Computed values

Q: What does r2SCAN+DMFT at 600 K with a fixed double counting give for Ni3Fe2MgSb3 [#156]?
A: The magnetic-ion contribution to the states at the poorer edge of the DMFT gap (0 if there is no gap or a wide band sets it) is 0.00 % and the average long-lived magnetic moment of the Fe atoms from DMFT is 2.64 μB.